At the r²SCAN level, Ag5AuCu2 (space group P1, triclinic) shows a formation energy from the elements of 0.03 eV per atom.
According to r²SCAN, Pb4SeSn2Te5 (space group P3m1, trigonal) (remark: doubtful: it includes the strain energy of another functional's geometry) has a formation energy from the elements of -0.43 eV per atom.
At the RPA@r²SCAN level, Hf2VB6 (space group P6/mmm) shows a formation energy from the elements of -0.86 eV per atom.
According to r²SCAN, Mo2NbO6Ti (space group R3, rhombohedral) (remark: doubtful) has a formation energy from the elements of -2.32 eV per atom.
According to DFT-LDA, NiTi7 (space group I4/mmm, tetragonal) has a formation energy from the elements of -0.04 eV per atom.
At the HSE level, B12Hf (space group Fm-3m, cubic) (remark: doubtful: it includes the strain energy of another functional's geometry) shows a formation energy from the elements of -0.19 eV per atom.
According to r²SCAN, Li4Sc3 (space group I4/mmm, tetragonal) has a formation energy from the elements of 0.14 eV per atom.
At the N12 level, Pb6SiSn7 (space group R3m, rhombohedral) (remark: doubtful: it includes the strain energy of another functional's geometry) shows a formation energy from the elements of 0.27 eV per atom.
According to r²SCAN, GaO6Sc3 (space group R3, rhombohedral) has a formation energy from the elements of -3.39 eV per atom.
At the DFT-LDA level, Ag8In3Sb (space group R3m, rhombohedral) (remark: doubtful: it includes the strain energy of another functional's geometry) shows a formation energy from the elements of 0.05 eV per atom.
At the DFT-LDA level, PtNi7Si8 (space group Cm) (remark: doubtful: it includes the strain energy of another functional's geometry) shows a formation energy from the elements of -0.60 eV per atom.
At the GGA-PBEsol level, Cs2FeSe2O6 (space group R-3m) shows a formation energy from the elements of -1.22 eV per atom.